Simulation summary

Within MS-B86bl, a Mn-for-Ag substitution (Mn$_\text{Ag}$) in AgInSe$_{2}$ [R$\bar{3}$m, no. 166] (with 25% manganese) (remark: doubtful: the moment doesn't fit the electron count, so bands are partly filled on this k-mesh) is found to have a total spin moment per cell of 5.002 μ_B and a maximum atom-resolved spin moment of 4.433 μ_B.
A neutral Hf vacancy (site 1 of 2) in Hf2TiGeO8 [Pmmm] (36-atom cell) was studied in mBEEF, where its total spin moment per cell equals 4 μ_B and its maximum atom-resolved spin moment equals 0.570 μ_B.
Within GGA-PBEsol, a Zn-for-Cr substitution (Zn$_\text{Cr}$) in Cr$_{2}$Si$_{2}$O$_{7}$ [C2/m, no. 12] (site fraction 1/6) (remark: not the ground state) is found to have a total spin moment per cell of 14 μ_B and a maximum atom-resolved spin moment of 2.446 μ_B.
Within r²SCAN, a neutral Br vacancy (4-fold site) in Li2FeBr4 [Cmmm] (28-atom cell) is found to have a total spin moment per cell of 15 μ_B.
Within GGA-PBEsol, an As-for-O substitution (As$_\text{O}$) (site 7 of 7) in Zn$_{3}$Mo$_{2}$O$_{9}$ [P2$_{1}$/m, no. 11] (site fraction 1/18) is found to have a total spin moment per cell of 1 μ_B and a maximum atom-resolved spin moment of 0.317 μ_B.
A Se-for-F substitution (Se$_\text{F}$) (site 1 of 3) in cryolite-type Na$_{3}$ScF$_{6}$ (site fraction 1/24) was studied in r²SCAN+rVV10, where its total spin moment per cell equals 1 μ_B and its maximum atom-resolved spin moment equals 0.627 μ_B.
A Ti-for-W substitution (Ti$_\text{W}$) in hexagonal WO$_{3}$ [P6/mmm, no. 191] (with 11.1% titanium) was studied in r²SCAN (remark: doubtful), where its total spin moment per cell equals 0.230 μ_B and its maximum atom-resolved spin moment equals 0.025 μ_B.
Within r²SCAN+D4, substitutional Ba on the K site (Ba_K) (site 1 of 2) in rubidium potassium bismuth iodide (RbK2BiI6) [R3] (site fraction 1/8) is found to have a total spin moment per cell of 1 μ_B and a maximum atom-resolved spin moment of 0.169 μ_B.
A Rb-for-Sr substitution (Rb$_\text{Sr}$) in SrH$_{4}$N$_{2}$ [Fddd, no. 70] (site fraction 1/4) was studied in r²SCAN (remark: doubtful), where its total spin moment per cell equals 1 μ_B.
Within GGA-PBEsol, an As-for-P substitution (As$_\text{P}$) (site 2 of 2) in MgCu$_{2}$P$_{2}$O$_{8}$ [P1, no. 1] (site fraction 1/8) is found to have a total spin moment per cell of 0.000 μ_B and a maximum atom-resolved spin moment of 0.601 μ_B.
Within r²SCAN+rVV10, In substituting for Fe (site 1 of 2) in Rb4K2Fe2O5 [Cm] (1 in 4) is found to have a total spin moment per cell of 5 μ_B and a maximum atom-resolved spin moment of 3.482 μ_B.
Within r²SCAN+rVV10, neutral interstitial H (H$_\text{i}$) in SrCoO$_{6}$At [P312, no. 149] (supercell of 27 atoms) is found to have a total spin moment per cell of 1 μ_B and a maximum atom-resolved spin moment of 0.704 μ_B.
An As-for-O substitution (As$_\text{O}$) in Sr$_{2}$AlNbO$_{6}$ [Fm$\bar{3}$m, no. 225] (site fraction 1/24) was studied in LDA, where its total spin moment per cell equals 1.002 μ_B and its maximum atom-resolved spin moment equals 0.300 μ_B.
Within r²SCAN+rVV10, a Cd-for-In substitution (Cd$_\text{In}$) in cubic double perovskite Cs$_{2}$KInCl$_{6}$ (site fraction 1/4) is found to have a total spin moment per cell of 1 μ_B and a maximum atom-resolved spin moment of 0.127 μ_B.
A neutral Ti interstitial in cubic Rb2TiF6 [Fm-3m] (36-atom cell) was studied in GGA-PBEsol, where its total spin moment per cell equals 4 μ_B and its maximum atom-resolved spin moment equals 1.377 μ_B.
Within MVS, Sb substituting for Be in orthorhombic BeSiN2 [Pna21] (1 in 8) is found to have a total spin moment per cell of 1 μ_B.